{"compound": "NiGa", "space_group": "Pm-3m", "system": "cleavage along the (111) plane, interlayer spacing 0.83 Å at the cut, Ga termination on one face and Ni on the other", "method": "r2SCAN", "rigid decohesion energy at an opening of 0.15 Å [J/m2]": 0.105, "rigid decohesion energy at an opening of 0.3 Å [J/m2]": 0.339, "rigid decohesion energy at an opening of 0.45 Å [J/m2]": 0.632, "rigid decohesion energy at an opening of 0.55 Å [J/m2]": 0.840, "rigid decohesion energy at an opening of 0.6 Å [J/m2]": 0.946, "rigid decohesion energy at an opening of 0.8 Å [J/m2]": 1.361}
{"compound": "Co", "space_group": "P63/mmc", "system": "(0001) cleavage through a layer of substitutional Pt on Co sites, 4.78 Pt atoms/nm² (1 per 4 primitive surface cells), charge-neutral supercell, cleaved between atomic layers 1.98 Å apart", "method": "PBEsol", "rigid decohesion energy at an opening of 2.2 Å [J/m2]": 4.433, "ideal work of separation (rigid, fully separated) [J/m2]": 4.730}